First-principles data

| Crystal | Case | Functional | Remark | Centroid of the second-lowest Zr d resonance in the conduction band, measured from the valence band maximum [eV] | Lower edge of the second-lowest Zr d resonance in the conduction band relative to the valence band maximum [eV] | top of the second-lowest Zr d level in the conduction band above the valence band edge [eV] | Occupancy of the next-lowest Zr d level in the conduction band [%] | Zr site projection of the second Zr d-derived level from the bottom of those in the conduction band [%] |
|---|---|---|---|---|---|---|---|---|
| α-phase Ga2O3 (space group R-3c) with 6.25% of the Ga atoms replaced by Zr (2.6×10²¹ cm⁻³) | neutral dopants in a periodic supercell, undoped r2SCAN lattice parameters, without SOC | LAK on r²SCAN geometries | not checked against measurements; dopant states pin the Fermi level, so the carrier count is an estimate | 5.91 | 5.82 | 6.10 | 0.0 | 74 |